First-principles data

According to r²SCAN+rVV10, the etch step *In + *PH2 + HF(g) → *In-F + PH3(g) (HF turning PH2 into PH3; once the site has reacted with 2 HF) on pristine InP(110) (1.47 nm² surface cell) (remark: the saddle covers only a later part of the step) has a In-F distance at the transition state (a bond that the reaction forms) of 2.50 Å, a P-H distance at the transition state (a bond that the reaction forms) of 2.27 Å, a scissile F–H bond length in the transition structure of 0.95 Å, a P-In distance at the TS (shorter of the two bonds cleaved) of 2.60 Å and a P-In distance at the TS (longer of the two bonds cleaved) of 3.20 Å.